Computed values

PBE run on NaCl-type SbSc finished: D(E) averaged from about 0.2 eV below to about 0.2 eV above E_F = 0.181 states/eV per atom, Fermi velocity averaged over the Fermi surface = 6.581 10⁵ m/s
SCAN run on AgAl (space group P-6m2, #187), -1.6% biaxial strain parallel to (0001) finished: D(E) averaged from about 0.2 eV below to about 0.2 eV above E_F = 0.218 states/eV per atom, Fermi velocity averaged over the Fermi surface = 10.25 10⁵ m/s, ⟨σ_∥⟩ (tension positive) = -2.475 GPa